crystal & space group & method & remark & E_mix (ref. LaTe and LaS, both Fm3̄m) [meV/atom] \\
\hline
La₃TeS₂ & I4/mmm & PET-OMAD-S (machine-learned potential) & doubtful: the cell and its end members may not have kept one structure & 76.80 \\